Calculated properties

amorphous HfO2 with 6.7 × 10¹⁴ F atoms/cm², reaction Mo(CO)6 → Mo(CO)5* + CO, 1.19 nm² cell | r2SCAN+rVV10 (remark: this method missed its lab check on barriers; one patch of a glass that a learned potential made; the slab has a lower form) | ETS relative to the separated reactants: 0.41 eV